Computed values

## clean Pt(111), ordered monolayer of the phosphonic acid C12H24F3O3P (R-PO(OH)2 → RPO3H* + ½ H2, R = 12,12,12-trifluorododecyl), 3.75 molecules per nm², 1 per cell
optB88-vdW on rev-vdW-DF2 geometries results
remark: not checked against measurements; noisy by about 0.05 eV
work function of the unfunctionalized surface: 6.00 eV